Within HSE06, an Ir substitutional on Co in Co₂AlSi₂ in P3̄m1 (site fraction 1/18) is found to have an electronic density of states near the Fermi level (within about 0.4 eV) of 0.235 states/eV per atom. Within PBEsol, a Sn substitutional on Si (4-fold site) in Ce₂Si₇ in Cmmm (site fraction 1/28) is found to have an electronic density of states near the Fermi level (within about 0.4 eV) of 1.060 states/eV per atom. The neutral Y vacancy in Y₃Fe₄Si₄ in I4̄3m (33 atoms/cell) was studied in HISS, where its electronic density of states near the Fermi level (within about 0.4 eV) equals 0.454 states/eV per atom. La5As4Bi in R-3m was studied in SOGGA, where its electronic density of states near the Fermi level (within about 0.4 eV) equals 0.226 states/eV per atom.